Simulation summary

* Hf1 Se1 Te3 V1 [Pm]: rVV10 density of electronic states g(E) within roughly 0.2 eV on either side of the Fermi level 0.496 states/eV per atom, spin polarisation in the vicinity of the Fermi level 62.42 %, isotropic shear modulus μ (Hill approximation) 18.19 GPa, E_Hill 46.29 GPa, largest atomic spin magnetic moment 1.500 μ_B, VRH Poisson's ratio 0.272
* La2 Ni1 Pb2 Pd1 [P6̄m2]: r²SCAN density of electronic states g(E) within roughly 0.2 eV on either side of the Fermi level 0.713 states/eV per atom
* P2 Y3 [R3̄m]: DFT-LDA density of electronic states g(E) within roughly 0.2 eV on either side of the Fermi level 0.772 states/eV per atom
* Ga4 In1 N2 P2 Sb1 [Cm], at 7.5 GPa: r²SCAN density of electronic states g(E) within roughly 0.2 eV on either side of the Fermi level 0.100 states/eV per atom
* Au1 P1 Sn1 [C2], on the lattice of AuSnAs: TM (remark: doubtful: it relaxed to a cell whose proportions differ from the given one's by over 8%) density of electronic states g(E) within roughly 0.2 eV on either side of the Fermi level 0.148 states/eV per atom
* Ir4 Mn1 Ru1 [P2/m]: rev-vdW-DF2 density of electronic states g(E) within roughly 0.2 eV on either side of the Fermi level 0.944 states/eV per atom, spin polarisation in the vicinity of the Fermi level 7.37 %, largest atomic spin magnetic moment 1.819 μ_B
* C2 Si1 V1 [R3m]: r²SCAN-L density of electronic states g(E) within roughly 0.2 eV on either side of the Fermi level 0.537 states/eV per atom, mean Fermi speed 2.422 10⁵ m/s
* Ag5 Pd4 [Immm], +3% biaxial strain in the (100) plane: GGA-PBEsol density of electronic states g(E) within roughly 0.2 eV on either side of the Fermi level 0.512 states/eV per atom, mean in-plane stress (negative in compression) 6.706 GPa
* As1 Bi2 P1 Sc4 [P2/m]: DFT-LDA density of electronic states g(E) within roughly 0.2 eV on either side of the Fermi level 0.275 states/eV per atom
* IrNiP [P4/nmm]: TM density of electronic states g(E) within roughly 0.2 eV on either side of the Fermi level 0.099 states/eV per atom
* ScCrFe2C [P4/mmm]: r²SCAN density of electronic states g(E) within roughly 0.2 eV on either side of the Fermi level 0.687 states/eV per atom, spin polarisation in the vicinity of the Fermi level -40.67 %, largest atomic spin magnetic moment 2.377 μ_B
* Ni5LiP [P4/mmm], +4.5% uniaxial strain along [110], other dimensions held: r²SCAN+rVV10 density of electronic states g(E) within roughly 0.2 eV on either side of the Fermi level 0.834 states/eV per atom, spin polarisation in the vicinity of the Fermi level -56.95 %, largest atomic spin magnetic moment 0.547 μ_B, strain energy Es 17.81 meV atom⁻¹, uniaxial stress σ (positive in tension) 10.96 GPa
* Ni3B2 [Imma]: GGA-PBEsol density of electronic states g(E) within roughly 0.2 eV on either side of the Fermi level 0.375 states/eV per atom
* Co4 Fe1 Hf1 [F4̄3m]: GGA-PBEsol density of electronic states g(E) within roughly 0.2 eV on either side of the Fermi level 1.093 states/eV per atom, spin polarisation in the vicinity of the Fermi level -62.39 %, largest atomic spin magnetic moment 2.768 μ_B
* V1 W1 Zr1 [Imma]: LAK density of electronic states g(E) within roughly 0.2 eV on either side of the Fermi level 1.264 states/eV per atom
* C3 Si2 [Imm2], at 1 GPa: GFN1-xTB (tight binding) density of electronic states g(E) within roughly 0.2 eV on either side of the Fermi level 0.203 states/eV per atom
* tetragonal SrCuO₂, at 2 GPa: optB88-vdW density of electronic states g(E) within roughly 0.2 eV on either side of the Fermi level 0.184 states/eV per atom, mean Fermi speed 6.603 10⁵ m/s
* L12 Pt3Sn [Pm-3m], +5.4% shear strain between [110] and [001]: r²SCAN+SOC density of electronic states g(E) within roughly 0.2 eV on either side of the Fermi level 0.322 states/eV per atom, mean Fermi speed 2.664 10⁵ m/s, strain energy Es 10.90 meV atom⁻¹, shear stress τ 3.983 GPa
* MnP-type iridium monosilicide, +4.5% uniaxial strain along [010]: r²SCAN density of electronic states g(E) within roughly 0.2 eV on either side of the Fermi level 0.490 states/eV per atom, strain energy Es 7.792 meV atom⁻¹, uniaxial stress σ (positive in tension) 3.067 GPa
* Ti4Si3O [Cmmm]: HSE density of electronic states g(E) within roughly 0.2 eV on either side of the Fermi level 0.422 states/eV per atom, isotropic shear modulus μ (Hill approximation) 46.83 GPa, E_Hill 124.2 GPa, VRH Poisson's ratio 0.326, isotropic aggregate VP 6.628 km s⁻¹, transverse wave speed cT in a polycrystalline solid 3.367 km s⁻¹
* Cu1 P2 Si1 [I4̄2d]: GGA-PBEsol density of electronic states g(E) within roughly 0.2 eV on either side of the Fermi level 0.532 states/eV per atom
* Nb3Ga2 [P4/mbm], on the lattice of Hf3Ga2: r²SCAN density of electronic states g(E) within roughly 0.2 eV on either side of the Fermi level 0.455 states/eV per atom
* Mo1 Nb1 [R3̄m]: TPSS density of electronic states g(E) within roughly 0.2 eV on either side of the Fermi level 0.878 states/eV per atom, mean Fermi speed 5.886 10⁵ m/s
* Bi1 Ti1 Zr2 [Cmcm]: r²SCAN (remark: doubtful: it relaxed to a cell whose proportions differ from the given one's by over 8%) density of electronic states g(E) within roughly 0.2 eV on either side of the Fermi level 1.137 states/eV per atom